DFT results

Formula	Space group	Case	Theory	Remark	Length of the most stretched Ru–Al bond at 21% shear strain [Å]	Length of the most stretched Ru–Al bond at 24.5% shear strain [Å]	Length of the most stretched Ru–Al bond at 26% shear strain [Å]	Length of the most stretched Ru–Al bond at 28% shear strain [Å]	Length of the most stretched Ru–Al bond at 31.5% shear strain [Å]
RuAl (ruthenium monoaluminide)	Pm-3m, no. 221	under (123)[11-1] shear, all other stress components relaxed	r²SCAN	run without spin, though a magnetic state lies lower at the highest stress; past the first instability in r2SCAN	2.839	2.907	2.936	2.978	3.051